Calculated properties

DFT-LDA gives monoclinic LaYSc2Au4Ga4 [#12] (remark: doubtful: it includes the strain energy of another functional's geometry) an alloy formation enthalpy from the P-3m1 parent compounds YScAu2Ga2 and LaScAu2Ga2 of 10.07 meV atom⁻¹.